Simulation summary

The reaction Y* + 3 F* + 2 SiH4(g) → Y vacancy + YH2F(g) + 2 SiH3F(g) at a top Y atom (originally bonded to 3 O and 3 F) on fluorinated Y₂O₃(111) surface of the bixbyite phase at a F coverage of 3.1 nm⁻² (1.94 nm² cell) was studied in HSE06-D3(BJ)//r2SCAN+rVV10 (remark: r2SCAN+rVV10 missed its lab check on which materials etch), where its total reaction energy per atom removed equals 11.10 eV.
A Mg–Be defect pair (MgSi–BeSi) in 4H-CSi (4H polytype, charge -2, on the Si site with 4 C at 1.88 to 1.89 Å, atom: C with 1 Be at 1.77 Å, 2 Si at 1.84 to 1.85 Å and 1 Mg at 2.18 Å, 1.8 Å from the defect) was studied in r2SCAN ΔSCF (remark: such values missed their lab check; the ground state's spin is unsure; less sure, as charge may have moved towards the hole), where its C 1s core-level shift relative to the same site in the perfect crystal equals -1.67 eV, its C 1s core-level shift with respect to the site-averaged pristine bulk value equals -1.70 eV and its ΔEB(C 1s) due to final-state effects (vs. the same site in the pristine host) equals -1.15 eV.
Within PBEsol on HSE06 geometries, a F–C defect pair (FO–CAl) in corundum (Al₂O₃) (charge +3, spin 1/2, about C1 symmetry, nucleus: O with 3 Al at 1.88 to 2.00 Å, with the most spin) is found to have a ¹⁷O hyperfine coupling (Axx + Ayy + Azz)/3 of -25.5 MHz, a ¹⁷O anisotropic hfi parameter (A∥ − a)/2 of -85.2 MHz, a ¹⁷O quadrupolar coupling constant CQ of -7.38 MHz and a local spin population from Voronoi analysis of 0.552 electrons.
Within HSE06 on r2SCAN geometries, an O atom (bonded to 2 In, 1 Ga and 1 Zn; 3.21 Å from the defect) at interstitial H (charge -1; as H on metal; nearest metals In at 1.7 Å, In at 3.0 Å, Ga at 3.1 Å, Ga at 3.3 Å and Ga at 3.6 Å) in In-Ga-Zn oxide (amorphous, 2:3:1 metal atomic ratio) (remark: such values missed their lab check; a learned potential made the glass; usually not the lowest form at this charge) is found to have a ¹⁷O quadrupolar coupling constant C_Q of -2.64 MHz.
Within LAK on r2SCAN geometries, Zn-doped SiGe (F-43m, 7.3×10²⁰ cm⁻³, 3.12% of Si sites substituted) (ordered alloy, periodic array of neutral dopants, at the undoped r2SCAN lattice, no spin-orbit coupling) (remark: not checked against measurements) is found to have a rigid-band EV − EF of the undoped host at the same hole density of 0.442 eV and a density of states at EF with the host bands unperturbed and EF shifted to give the same hole concentration of 5.6e+21 per eV per cm³.
An O atom (bonded to 2 In, 1 Ga and 1 Zn; 2.95 Å from the defect) at interstitial H (charge +1; as a hydroxyl; nearest metals Zn at 2.3 Å, Ga at 2.5 Å, Ga at 2.6 Å, In at 2.6 Å and In at 2.9 Å) in In-Ga-Zn oxide (amorphous, 2:1:3 metal atomic ratio) was studied in HSE06 on r2SCAN geometries (remark: such values missed their lab check; a learned potential made the glass), where its ¹⁷O quadrupolar coupling constant C_Q equals 0.96 MHz.
Within r2SCAN ΔSCF on r2SCAN+rVV10 geometries, a C atom (in C4H10AlO; bonded to 3 H and C; one of 2 alike) of the adsorbed product of the step Si-H* + AlMe2(OiPr) → Si-AlMe(OiPr)* + CH4 on H-terminated Si₀.₅Ge₀.₅(100)-(2×1) (one H per dimer atom) (coverage 0.82 per nm²) (remark: not checked against measurements; one random arrangement of the alloy; the product may have lower forms) is found to have a C 1s BE shift from gas-phase Al(CH3)2(OiPr) (reference atom: C bonded to 3 H and C) of -1.02 eV, an initial-state part of the C 1s shift (relative to C bonded to 3 H and C in gaseous AlMe2(OiPr)) of 0.17 eV and a final-state shift ΔEf of the C 1s level relative to C bonded to 3 H and C in gaseous Me2Al(O-i-Pr) of -1.19 eV.
the gas-phase ion-pair formation e⁻ + SnMe(OMe)2 → SnMe(OMe)⁻ + OCH3⁺ (rearranged) + e⁻ was studied in CCSD(T)//ωB97X-D3(BJ) (remark: not checked against measurements), where its reaction threshold energy from thermochemistry at 0 K equals 8.32 eV.
Within r2SCAN on HSE06 geometries, a Sr–Nb defect pair (SrHf–NbHf) in baddeleyite-type HfO₂ (charge 0, spin 1/2, about C1 symmetry, nucleus: Hf with 7 O at 2.02 to 2.46 Å, 2.03 Å from the atom with the most spin) (remark: this charge is never the stable one; the isotropic part lacks core polarization) is found to have an A_iso(¹⁷⁷Hf) of -20.9 MHz and a ¹⁷⁷Hf anisotropic hyperfine parameter b (A∥ = a + 2b) of -0.81 MHz.
An O atom (bonded to 3 In and 1 Ga; 3.45 Å from the defect) at an O vacancy with one H 2.1 Å away (charge -1; as H on metal; the missing O was bonded to 3 In and 1 Zn; the metals nearest to the vacant site are In at 1.6 Å, In at 1.8 Å, Zn at 2.4 Å, In at 2.8 Å and In at 3.5 Å) in In-Ga-Zn oxide (amorphous, 10:1:1 metal atomic ratio) was studied in HSE06 on r2SCAN geometries (remark: such values missed their lab check; a learned potential made the glass; it may ionize in a larger cell; metals trap two of the electrons, and in HSE06 such forms are almost never as stable as charge +1), where its ¹⁷O quadrupolar coupling constant C_Q equals 2.95 MHz.
a Ge dangling bond (backed by three Ge) with added H near the interface of GeO2 on Ge(110) (0.9 Å into the Ge from interface 1) was studied in r2SCAN (remark: one site in one model; this method missed its lab check), where its Ge-H bond distance, charge state 0 equals 1.529 Å, its harmonic Ge-H bond-stretching frequency, q = 0 equals 2103 1/cm, its anharmonic ν(Ge-H), q = 0 equals 2035 1/cm, its harmonic Ge–deuterium stretch wavenumber, q = 0 equals 1498 1/cm and its anharmonic Ge–D stretching-mode wavenumber (q = 0) equals 1463 1/cm.
the neutral complex [MoO(C₅H₇O₂)(OH)₂(H₂O)] in water (distorted octahedral, doublet, ligand bound by 2 carbonyl O; ligand, in any protonation state: acetylacetonate) was studied in B3LYP-D4/C-PCM with no outer waters, where its highest harmonic vibrational frequency equals 3835 1/cm.